First-principles data

Q: What does r²SCAN+U give for CaFeSiO5 (#15)?
A: The occupation n_3d per Fe atom is 5.6, the centroid of the occupied Fe 3d PDOS (E_VBM = 0) is -5.65 eV, the occupation n_3p per Si atom is 0.9, the centroid of the occupied Si 3p PDOS (E_VBM = 0) is -4.01 eV, the occupation n_2p per O atom is 5.1 and the centroid of the occupied O 2p PDOS (E_VBM = 0) is -2.56 eV.

Task: estimate the DFT (r2SCAN) result for La3Ir2In3 (#189).
Answer: nearest-neighbour bond length d(Ir–In) 3.02 Å and nearest-neighbour bond length d(La–Ir) 3.06 Å

Task: estimate the r²SCAN+rVV10 result for In4Se3S2 (#12).
Answer: occupation n_5s per In atom 1.2, mean energy of the filled indium 5s states measured from the Fermi level -5.62 eV, occupation n_5p per In atom 1.5, occupation n_4p per Se atom 4.5, mean energy of the filled selenium 4p states measured from the Fermi level -3.75 eV and occupation n_3p per S atom 4.6

Q: What does r²SCAN+rVV10 give for C8H8HoNO9 (#2)?
A: The occupation n_2p per N atom is 3.4, the centroid of the occupied N 2p PDOS (E_VBM = 0) is -6.91 eV, the occupation n_1s per H atom is 0.5, the centroid of the occupied H 1s PDOS (E_VBM = 0) is -6.89 eV, the occupation n_5d per Ho atom is 1.2 and the centroid of the occupied Ho 5d PDOS (E_VBM = 0) is -4.48 eV.

Q: What does r²SCAN+rVV10 give for BaPa2Se5 (#140)?
A: The size of the spin moment per protactinium atom with spin-orbit interaction included is 0.75 Bohr magnetons and the total spin magnetization with SOC is 1.85 μB per formula unit.

Q: What does hybrid DFT (HSE06) give for Co3Al (Pm-3m)?
A: The theoretical band gap E_g is 0.0 eV.

Q: What does DFT (r2SCAN) give for Zr6AlSn (#123)?
A: The Zr 4d projected DOS at the Fermi level (states/eV per Zr atom) is 0.85, the Al 3p projected DOS at the Fermi level (states/eV per Al atom) is 0.31, the Sn 5s projected DOS at the Fermi level (states/eV per Sn atom) is 0.010 and the Sn 5p projected DOS at the Fermi level (states/eV per Sn atom) is 0.37.

Task: estimate the DFT (r2SCAN) result for Li4UTi3S8 (R-3m).
Answer: size of the spin moment per uranium atom with spin-orbit interaction included 1.76 Bohr magnetons and size of the spin moment per titanium atom with spin-orbit interaction included 0.99 Bohr magnetons

Task: estimate the DFT (r2SCAN) result for Sc2NiRh (Fm-3m).
Answer: reflectance at a wavelength of 450 nm 31 %, reflectance at a wavelength of 550 nm 33 %, reflectance at a wavelength of 633 nm 49 % and reflectance at a wavelength of 650 nm 51 %

Task: estimate the r²SCAN+rVV10 result for C14H10O4 (#13).
Answer: nearest-neighbour bond length d(H–O) 1.02 Å, nearest-neighbour bond length d(C–H) 1.08 Å, nearest-neighbour bond length d(C–O) 1.24 Å and first-neighbor distance r(C–C) 1.39 Å

Task: estimate the DFT (r2SCAN) result for Sc2TaCo2 (Immm).
Answer: occupation n_3d per Sc atom 1.8, mean energy of the filled scandium 3d states measured from the Fermi level -1.89 eV, occupation n_5d per Ta atom 4.3, mean energy of the filled tantalum 5d states measured from the Fermi level -2.18 eV, occupation n_3d per Co atom 7.9 and mean energy of the filled cobalt 3d states measured from the Fermi level -2.12 eV

Q: What does DFT (r2SCAN) give for CsCeF5 (#14)?
A: The E_hull is 0.0 meV atom⁻¹, the atomization energy per atom is 5.09 eV/atom and the crystal density is 5.04 g/cm³.